First-principles data

According to r2SCAN+rVV10//rev-vdW-DF2, the reaction Rh(CH2CHCH2)* + O* → Rh* + CH2CHCH2O* on Rh(111) (remark: this method puts whole depositions too far uphill; the slab's lower magnetic state isn't used) has a ΔE_rxn (species adsorbed separately) of 0.87 eV.
According to optB88-vdW//r2SCAN+rVV10, the reaction O-H* + HfCp(NMe2)3 → O-Hf(C5H5)(NMe2)2* + HNMe2 (HfCp(NMe2)3 = (cyclopentadienyl)tris(dimethylamido)hafnium) at a full inhibitor layer of methanethiol (bound by MeSH + OH* → CH3S* + H2O; 3.3 per nm²) on amorphous HfO2 with 6.7 OH per nm² (1.19 nm² cell) (remark: not checked against measurements; a spectator ligand has slipped on or left its metal; one patch of a glass that a learned potential made) has a reaction energy from the separated reactants to the adsorbed products of -0.69 eV.
At the r2SCAN+rVV10//rev-vdW-DF2 level, MoBr* + H* → Mo* + HBr* on an Si-terminated Mo3Si(110) slab (remark: this method puts whole depositions too far uphill) shows a ΔE_rxn (species adsorbed separately) of 1.97 eV.
At the RPBE//rev-vdW-DF2 level, N(CH3)2* dissociation to CH3NCH2* + H* at the (111) surface of copper (remark: not checked against measurements) shows a ΔE_rxn (species adsorbed separately) of 0.04 eV.
At the r2SCAN+rVV10 level, the reaction O-H* + Hf(OiPr)4 → O-Hf(OiPr)3* + iPrOH (Hf(OiPr)4 = tetraisopropoxohafnium) at a full inhibitor layer of bis(dimethylamino)dimethylsilane (bound by SiMe2(NMe2)2 + H* → SiC4H12N* + C2H7N; 2.1 per nm²), less one molecule per cell, on a-SiO2 (4.1 OH/nm²) (1.45 nm² cell) (remark: not checked against measurements; one patch of a glass that a learned potential made; the reference layer relaxed to a lower form; the slab has a lower form) shows a reaction energy from the separated reactants to the adsorbed products of -1.77 eV.
According to rev-vdW-DF2//r2SCAN+rVV10, the reaction benzaldehyde → C7H5O* + H* (by C-H scission, with the H going to the surface's N) on pristine (100) surface of TiN (1.16 nm² cell) (remark: not checked against measurements) has a reaction energy from the separated reactants to the adsorbed products of -0.06 eV.
According to rev-vdW-DF2, CH3CH* dissociation to CH3C* + H* at the (111) surface of platinum (remark: not checked against measurements) has a ΔE_rxn (species adsorbed separately) of -0.82 eV.
At the RPBE//rev-vdW-DF2 level, scission of AlCl3F* into AlCl2F* and Cl* on γ-TiAl(110) terminated by Al (remark: this method puts whole depositions too far uphill) shows a ΔE_rxn (species adsorbed separately) of -0.27 eV.
At the r2SCAN+rVV10//rev-vdW-DF2 level, cleavage of hydrogen from surface-bound CH3C(CH3)NCCH2, with CH3C(CH2)NCCH2 and H both staying adsorbed, on NiSi2(111) terminated by silicon (remark: not checked against measurements) shows a ΔE_rxn (species adsorbed separately) of -0.05 eV.
At the PBE0-D3(BJ) on r2SCAN+rVV10 geometries level, the reaction S-S + HF → S-F + H-S of one molecule with one S-S bond in GeS2 glass (at one 2.05 Å bond picked for a low transition state and as typical, with the attacked S bonded to 1 S and 1 Ge, and the leaving S to 1 S and 1 Ge at an angle of 100° to the bond) (remark: the same calculation in r2SCAN+rVV10 missed its lab check on reaction energies; a learned potential made the glass) shows a ΔE_rxn (vs. free molecule + empty glass, negative = favourable) of 1.37 eV.
At the optB88-vdW//r2SCAN+rVV10 level, the reaction C5H7O2* + H* → Hacac at a full inhibitor layer of acetylacetone (enol) (bound by Hacac + NH2* → C5H7O2* + NH3; 3.4 per nm²) on NH2/NH-terminated amorphous Si3N4 (4.3 NH2/nm², 4.3 NH/nm²) (1.16 nm² cell) (remark: r2SCAN+rVV10 missed its lab check on layers' densities and losses; its edge-sharing tetrahedra may be unusually reactive; one patch of a glass that a learned potential made; the product isn't quite the equation's; the slab has a lower form) shows an energy of reaction to the separated products of 3.75 eV.
According to r2SCAN+rVV10, the reaction AsH2C(CH3)3(g) → AsHC(CH3)3* + H* (dissociative adsorption) at the two atoms of the upper terrace's last dimer (bare Si and bare Si) on clean stepped Si(001)-2×1 with rebonded SB steps (4.73 nm² cell) (remark: not checked against measurements; a bare dimer is flat rather than buckled in some state; a structure isn't fully relaxed; the steps were kept buckled, though a level form with spins is lower in some methods) has a product energy referenced to the separated reactants of -2.52 eV.
At the r2SCAN+rVV10//rev-vdW-DF2 level, the reaction Ir(CH2CHCCH2)(Cp)* → Ir(Cp)* + CH2CHCCH2* on Ir(111) (remark: this method puts whole depositions too far uphill) shows a ΔE_rxn (species adsorbed separately) of -0.36 eV.
According to rev-vdW-DF2, the reaction Ru(EtCp)* + O* → Ru(cyclo[C(CH2CH2)CHCHCHCH])* + OH* on Ru(10-11) (remark: this method puts whole depositions too far uphill) has a ΔE_rxn (species adsorbed separately) of 0.35 eV.
According to rev-vdW-DF2 on r2SCAN+rVV10 geometries, the reaction Ti-O + H2O → Ti-OH + H-O of one molecule with one Ti-O bond in SrTiO3 glass (at one 1.87 Å bond picked as typical, with the attacked Ti bonded to 4 O, and the leaving O to 2 Ti and 2 Sr at angles of 89°, 91° and 136° to the bond) (remark: the same calculation in r2SCAN+rVV10 missed its lab check on reaction energies; a learned potential made the glass; other bonds change too; the search is unsure in glasses with a metal) has a ΔE_rxn (vs. free molecule + empty glass, negative = favourable) of -0.15 eV.
According to rev-vdW-DF2 on r2SCAN+rVV10 geometries, the reaction Y-O + HF → Y-F + H-O of one molecule with one Y-O bond in Y2O3 glass (at one 2.18 Å bond picked for a low product, with the attacked Y bonded to 6 O, and the leaving O to 3 Y at angles of 98° and 110° to the bond) (remark: the same calculation in r2SCAN+rVV10 missed its lab check on reaction energies; a learned potential made the glass; other bonds change too; the search is unsure in glasses with a metal; the molecule falls apart with no barrier; the attacked bond doesn't fully break) has a ΔE_rxn (vs. free molecule + empty glass, negative = favourable) of -2.23 eV.